{"compound": "trigonal Nb2N", "space_group": "P-31m", "system": "Cr diffusing by the vacancy mechanism, on the Nb sublattice, in a pair with one Nb vacancy", "method": "optB86b-vdW on r2SCAN geometries", "magnetic moment of Cr (in the lowest state) [μB]": 1.37}
{"compound": "tetragonal TiAl3", "space_group": "I4/mmm", "system": "Cr at the Ti position", "method": "RPBE on r2SCAN geometries", "magnetic moment of Cr [μB]": 1.43}
{"compound": "NbB2", "space_group": "P6/mmm", "system": "Cr migration by the interstitial mechanism", "method": "r²SCAN", "magnetic moment of Cr (in the lowest state) [μB]": 0, "relaxation volume (in the lowest state) [Å³]": 19.3, "shortest Cr-B distance (in the lowest state) [Å]": 1.95}
{"compound": "hexagonal V2AlC", "space_group": "P63/mmc", "system": "migration of the Cr interstitial", "method": "RPBE on r2SCAN geometries", "magnetic moment of Cr (in the lowest state) [μB]": 0.44}
{"compound": "hexagonal Ti5Si3", "space_group": "P63/mcm", "system": "Cr diffusing by the vacancy mechanism, on the Ti sublattice, in a pair with one Ti vacancy", "method": "RPBE on r2SCAN geometries", "magnetic moment of Cr (at the transition state) [μB]": 2.76}
{"compound": "cubic CoSi2", "space_group": "Fm-3m", "system": "Cr diffusing by the vacancy mechanism, on the Co sublattice, in a pair with one Co vacancy", "method": "RPBE on r2SCAN geometries", "magnetic moment of Cr (in the lowest state) [μB]": 0.84}